We ran r2SCAN+U on Sr2CoCmO6 (space group P-1) and found that its conduction-band effective mass at 2° from [01−1] is 0.21 m₀, its effective mass of electrons in the [1−1−1] direction is 3.4 m₀ and its effective mass of conduction electrons along a direction inclined 18° to the reciprocal lattice vector a* is 3.6 m₀. When Sr3Zn7Al2 (space group R-3m) is calculated with r2SCAN, the interband contribution to ε_2 at 0.5 eV is 94, the interband contribution to ε_2 at 0.75 eV is 64, the interband contribution to ε_2 at 1 eV is 46, the interband contribution to ε_2 at 1.25 eV is 39, the interband contribution to ε_2 at 1.5 eV is 31 and the interband contribution to ε_2 at 2 eV is 16. We ran r2SCAN on ZrTi3Co2 (space group Cmcm) and found that its average Bader volume per Zr atom is 17.0 Å³, its average Bader volume per Ti atom is 12.8 Å³ and its average Bader volume per Co atom is 19.2 Å³. When GaHf4S8 (space group R-3m) is calculated with r2SCAN, the density of states at the Fermi level is 0.32 per eV per atom. We ran r2SCAN+rVV10 shifted to the HSE06 gap on K4AgBr5 (space group I4) and found that its refractive index at 589 nm (E ⊥ c) is 1.73 and its refractive index along the c axis at 589 nm is 1.72. When Mg4RhAu (space group C2/m) is calculated with r2SCAN, the formation energy is -0.43 eV per atom. We ran r2SCAN+rVV10 on Cs3IBr2 (space group P-3m1) and found that its average Bader volume per Cs atom is 41.5 Å³, its average Bader volume per I atom is 62.9 Å³ and its average Bader volume per Br atom is 49.1 Å³. We ran r2SCAN+rVV10 on MnNb3Se8 (space group P-6m2) and found that its formation energy is -0.90 eV per atom. We ran r2SCAN on Au2InGe (space group Pmmn) and found that its shear modulus is 22.2 GPa, its Young modulus is 61.7 GPa, its Poisson's ratio σ is 0.39, its mass per unit volume is 11.6 g/cm^3, its hydrostatic bulk modulus is 93.0 GPa and its universal elastic anisotropy index is 2.3. When Rb3SmV2O8 (space group P-3m1) is calculated with r2SCAN, the valence-band separation E_v1 − E_v2 is 0.00 eV. We ran r2SCAN on Mg3Au4Zn7 (space group C2/m) and found that its formation energy is -0.30 eV per atom. We ran r2SCAN on Ca5RhPd2 (space group Pbam) and found that its interband contribution to ε_2 at 0.5 eV is 56, its interband contribution to ε_2 at 0.75 eV is 37, its interband contribution to ε_2 at 1 eV is 28, its interband contribution to ε_2 at 1.25 eV is 18, its interband contribution to ε_2 at 1.5 eV is 19 and its interband contribution to ε_2 at 2 eV is 12. We ran r2SCAN on MgMnPtO6 (space group P-31c) and found that its occupation n_3d per Mn atom is 4.8, its occupied Mn 3d band center relative to the Fermi level is -3.89 eV, its occupation n_5d per Pt atom is 7.3, its occupied Pt 5d band center relative to the Fermi level is -4.83 eV, its occupation n_2p per O atom is 4.9 and its occupied O 2p band center relative to the Fermi level is -3.49 eV. We ran r2SCAN+rVV10 on NbRhTe5 (space group Cmcm) and found that its occupation n_5p per Te atom is 4.1 and its occupied Te 5p band center relative to the Fermi level is -2.95 eV. When ZrNb2Mo (space group Immm) is calculated with r2SCAN, the plasma energy is 5.80 eV, the rms band velocity at the Fermi level is 4.75 ×10⁵ m/s, the bulk resistivity × electron mean free path is 7.47 ×10⁻¹⁶ Ω m², the minimum plasma energy ħω_p is 5.17 eV, the largest principal plasma frequency is 6.72 eV and the product of resistivity and electron mean free path along the most favourable axis is 5.29 ×10⁻¹⁶ Ω m². When Ba6Te3SeBr2 (space group C2/m) is calculated with r2SCAN+rVV10, the average Bader volume per Ba atom is 30.3 Å³, the average Bader volume per Te atom is 53.4 Å³, the average Bader volume per Se atom is 44.7 Å³ and the average Bader volume per Br atom is 41.4 Å³. When C14H17N3O2 (space group P-1) is calculated with r2SCAN+rVV10, the hole effective mass at 2° from the c axis is 3.5 m₀ and the effective mass of holes in a direction inclined at 11° to [1−10] is 18 m₀. We ran r2SCAN on Th3AlC3 (space group P4/mmm) and found that its Th 6d partial density of states at the Fermi level per eV per Th atom is 0.24, its Th 5f partial density of states at the Fermi level per eV per Th atom is 0.16, its Al 3p partial density of states at the Fermi level per eV per Al atom is 0.23 and its C 2p partial density of states at the Fermi level per eV per C atom is 0.17. When C8H4N16O2 (space group P21/c) is calculated with HSE06, the computed energy band gap is 2.80 eV. We ran r2SCAN on Heusler Co2ZrAl and found that its maximum local spin magnetic moment μ_spin within a sphere is 1.26 Bohr magnetons. We ran r2SCAN on Sc2NiAuC (space group P4/mmm) and found that its Sc 3d partial density of states at the Fermi level per eV per Sc atom is 0.68, its Ni 3d partial density of states at the Fermi level per eV per Ni atom is 0.82, its Au 5d partial density of states at the Fermi level per eV per Au atom is 0.048 and its C 2p partial density of states at the Fermi level per eV per C atom is 0.33. We ran r2SCAN on La2Rh3 (space group Cmce) and found that its mean Bader charge on lanthanum atoms is 1.37 e and its mean Bader charge on rhodium atoms is -0.91 e. We ran r2SCAN on Zn28In (space group I-43m) and found that its occupation n_3d per Zn atom is 10, its occupied Zn 3d band center relative to the Fermi level is -7.89 eV, its occupation n_5s per In atom is 1.7, its occupied In 5s band center relative to the Fermi level is -6.03 eV, its occupation n_5p per In atom is 3.3 and its occupied In 5p band center relative to the Fermi level is -4.34 eV. We ran r2SCAN+rVV10 on Cs5SbO (space group Immm) and found that its mean Bader charge on cesium atoms is 0.66 e, its mean Bader charge on antimony atoms is -1.89 e and its mean Bader charge on oxygen atoms is -1.43 e. We ran r2SCAN on BaSiF6 (space group R-3m) and found that its CBM effective mass is 0.51 m₀. We ran r2SCAN+rVV10 shifted to the HSE06 gap on Rb2LiPSe4 (space group Fddd) and found that its a-axis refractive index at 589 nm is 2.14, its n_b(589 nm) is 2.16 and its refractive index along the c axis at 589 nm is 2.15. When W4BeB3 (space group Pmm2) is calculated with r2SCAN, the L* value is 78, the a* coordinate in CIELAB color space is 2, the b* (CIELAB color) is 2 and the CIELAB chroma C* is 3. When NaAg2RuBr8 (space group P2/m) is calculated with r2SCAN+rVV10, the density of states at the Fermi level is 0.47 per eV per atom. When Sr2Mg3H10 (space group C2/m) is calculated with r2SCAN, the stiffness coefficient c11 is 92.9 GPa, the stiffness coefficient c12 is 17.8 GPa, the stiffness coefficient c13 is 27.8 GPa, the stiffness coefficient c22 is 93.5 GPa, the stiffness coefficient c23 is 31.1 GPa and the stiffness coefficient c33 is 65.1 GPa. When CaMgZn2Al (space group I-4m2) is calculated with r2SCAN, the plasma energy is 6.24 eV, the rms band velocity at the Fermi level is 8.17 ×10⁵ m/s, the bulk resistivity × electron mean free path is 10.8 ×10⁻¹⁶ Ω m², the minimum plasma energy ħω_p is 6.12 eV, the largest principal plasma frequency is 6.47 eV and the product of resistivity and electron mean free path along the most favourable axis is 10.6 ×10⁻¹⁶ Ω m². When FeNi4Pt (space group Cmmm) is calculated with r2SCAN, the shear modulus is 99.2 GPa, the Young modulus is 258 GPa, the Poisson's ratio σ is 0.30, the mass per unit volume is 11.5 g/cm^3, the hydrostatic bulk modulus is 216 GPa and the universal elastic anisotropy index is 0.78. We ran r2SCAN on Zr2Ni3Si5 (space group Ibam) and found that its formation energy is -0.69 eV per atom.